* intermetallic CaIn₇Ga (Fmm2, No. 42): r2SCAN, for the best-conducting or the mean polarisation energy of the lowest plasmon for the best-conducting or the mean polarisation 11.55 eV
* intermetallic BaTl₆Bi (Fm3̄m, No. 225): r2SCAN+rVV10, for the best-conducting or the mean polarisation energy of the lowest plasmon for the best-conducting or the mean polarisation 10.28 eV